Calculated properties

Sn-site Ga (site 2 of 2) in tetragonal TiPd12Sn3 (P4/mmm, No. 123) (1 of 6 replaced) was studied in SOGGA, where its substitution energy equals 0.24 eV.

Within PBEsol, Ti-site Pb (site 1 of 7) in monoclinic Ti7WC6N2 (Pm, No. 6) (1 of 14 replaced) (remark: doubtful: two programs disagree under PBEsol) is found to have a substitution energy of 9.31 eV.

Ga-site Ge (site 2 of 2) in tetragonal Ti12ZnGa3 (P4/mmm, No. 123) (1 of 6 replaced) was studied in r2SCAN, where its substitution energy equals -0.34 eV.

Cr-site Mn in tetragonal TaNb2CrN2 (P4/nmm, No. 129) (1 of 8 replaced) was studied in HSE06, where its substitution energy equals 0.98 eV.

P-site Bi in orthorhombic ZnSiPAs (I212121, No. 24) (1 of 8 replaced) was studied in r²SCAN+rVV10, where its substitution energy equals 1.81 eV.

Within PET-OMAD-S (machine-learned potential), Ta-site Zr (site 2 of 2) in trigonal K2BaTa3O9 (P-3m1, No. 164) (1 of 6 replaced) is found to have a substitution energy of -1.90 eV.

Cu substituting for Rh in Zr6RhSn (Pm-3) (1 in 4) was studied in AM05 (remark: doubtful: it includes the strain energy of another functional's geometry), where its substitution energy equals 1.15 eV.

Pt-site Ir in rhombohedral RhPt3Al4 (R3, No. 146) (1 of 12 replaced) was studied in MACE-MPA-0 (machine-learned potential), where its substitution energy equals 0.55 eV.

Ru substituting for Pt in PtN2 (Pa-3) (1 in 8) was studied in PET-OMat-S+D3(BJ) (machine-learned potential), where its substitution energy equals 0.35 eV.

Within r²SCAN+D3(BJ), Ta-site Mo in tetragonal Ta2Si (I4/mcm, No. 140) (1 of 16 replaced) is found to have a substitution energy of 0.47 eV.

Within r2SCAN, Zr-site Hf (3-fold site) in 312 MAX phase Zr3C2Sn (1 of 18 replaced) is found to have a substitution energy of 0.06 eV.

Al-site Si (4-fold site) in rhombohedral RuPtAl4 (R-3m, No. 166) (1 of 16 replaced) was studied in r2SCAN, where its substitution energy equals 0.21 eV.

Sc substituting for Ta in HfTiTa2Ge2 (I4mm) (1 in 10) was studied in r2SCAN, where its substitution energy equals 0.35 eV.

Within PBEsol, vanadium-site In in orthorhombic CaV2O5 (Pmmn, No. 59) (1 of 8 replaced) (remark: not the ground state) is found to have a substitution energy of 2.68 eV.

Ga-site Cd in monoclinic AgZn2GaSe4 (Pm, No. 6) (1 of 4 replaced) was studied in LDA (remark: doubtful: it includes the strain energy of another functional's geometry), where its substitution energy equals 0.28 eV.

Ni-site Cu in monoclinic RuCo2NiAl4 (C2, No. 5) (1 of 4 replaced) was studied in LDA (remark: doubtful: it includes the strain energy of another functional's geometry), where its substitution energy equals 0.92 eV.